Computed values

| compound | case | theory | remark | result |
|---|---|---|---|---|
| the aqueous cleavage of the Si-O bond of Si(OSiH3)(OH)2-OSiH3 (a cluster model of SiO2) by water | 4 further explicit waters, in pure water, associative path | ωB97M-V/SMD//B3LYP-D4 | this method missed its lab check | Gibbs free energy of the fourth transition state (Si-O bond cleavage) relative to the separated reactants at 25 °C 70.9 kJ/mol; ΔG(separated reactants → product complex) at 25 °C 31.3 kJ/mol |
| reaction in which Br2 in water oxidizes the zinc–tellurium bond of the ZnTe model cluster Zn(OH)(H2O)2-TeH | 3 further explicit waters, etchant at 1 mol/L, multistep oxidation | ωB97M-V/C-PCM//B3LYP-D4 | this method missed its lab check; the vibrations don't confirm a saddle; includes the metal's uptake of water; the metal may hold too few waters | Gibbs energy of the fourth transition state relative to the separated reactants (Zn-Br forms and Zn-Te breaks, 25 °C) -158.1 kJ/mol |
| cleavage of the W–O bond by H3PO4 in water for the WO2(OH)-OWO2OH cluster model of WO3 | 4 further explicit waters, etchant at 1 mol/L, a path on which the metal first binds the new group | LC-ωPBE-D3(BJ)/SMD//B3LYP-D4 | this method missed its lab check; includes the metal's uptake of water; the metal may hold too few waters; forms with a further bridge, which can be much lower, were left out | Gibbs free energy of the fourth transition state (W-O bond cleavage) relative to the separated reactants at 25 °C -16.4 kJ/mol; ΔG(separated reactants → product complex) at 25 °C -40.1 kJ/mol |
| aqueous cleavage of the Hf-N bond of Hf(NH2)3-NHHf(NH2)3 (a cluster model of a nitrogen-rich nitride of Hf) by HF2⁻ | 3 further explicit waters, etchant at 1 mol/L, a path on which the metal first binds the new group | LC-ωPBE-D3(BJ)/SMD//B3LYP-D4 | this method missed its lab check; includes the metal's uptake of water; the metal may hold too few waters; forms with a further bridge, which can be much lower, were left out | free energy of the H-transfer transition state TS4 relative to the isolated reactants at 25 °C -410.6 kJ/mol; free energy of the fourth intermediate referenced to the isolated reactants, bond still whole with a new group other than water on the metal, T = 25 °C -428.5 kJ/mol; Gibbs energy change from the separated reactants to the fifth transition state (Hf–N bond rupture) at 25 °C -393.4 kJ/mol |
| cleavage of the Ge–O bond of GeF3–OSi(OH)3, a molecular model of germanium silicate, by HF together with H3O⁺ in water | 3 further explicit waters, etchant at 1 mol/L, its parts already together, associative path | LC-ωPBE-D3(BJ)/SMD//B3LYP-D4 | this method missed its lab check; in ωB97M-V/SMD it lies below a neighboring minimum, so is no barrier from that side | free energy of the H-transfer transition state TS4 relative to the isolated reactants at 25 °C -11.4 kJ/mol |
| cleavage of the Al–P bond by H3PO4 in water for the AlCl2(H2O)-PH2 cluster model of AlP | 3 further explicit waters, etchant at 1 mol/L, a path on which the metal first binds the new group | PBE0-D3(BJ)/SMD//B3LYP-D4 | this method missed its lab check; no saddle was found, so a constrained structure stands in for it; in ωB97M-V/SMD it lies below a neighboring minimum, so is no barrier from that side; includes the metal's uptake of water; the metal may hold too few waters | Gibbs free energy of the fourth transition state (Al-P bond cleavage) relative to the separated reactants at 25 °C -85.1 kJ/mol |